Computed values

Compound; Case; Method; Result
vacancy-compensated Ba-doped ZrO2 in the antipolar Pbca structure, 3.12% Ba on cation sites, 1.56% V_O on O sites; on a (111) polar-phase template at +1% epitaxial strain, in its own energetically favored orientation, one Zr31BaO63 quasirandom configuration; r2SCAN+rVV10; "effective coordination number (ECN) of Ba 7.3; mean interatomic distance from Ba to its bonded neighbors 2.632 Å; effective coordination number (ECN) of Zr 6.6; mean interatomic distance from Zr to its bonded neighbors 2.153 Å; effective coordination number (ECN) of O 3.3; mean interatomic distance from O to its bonded neighbors 2.152 Å"
Ba-doped monoclinic Hf0.5Zr0.5O2 (P21/c) with Ba on 3.12% of cation sites and charge-compensating vacancies on 1.56% of O sites; on a (001) polar-phase template at 0% epitaxial strain, in its own energetically favored orientation, one Zr16Hf15BaO63 quasirandom configuration; r2SCAN+rVV10; "effective coordination number (ECN) of Ba 5.8; mean interatomic distance from Ba to its bonded neighbors 2.552 Å; effective coordination number (ECN) of Hf 6.6; mean interatomic distance from Hf to its bonded neighbors 2.124 Å; effective coordination number (ECN) of Zr 6.6; mean interatomic distance from Zr to its bonded neighbors 2.138 Å"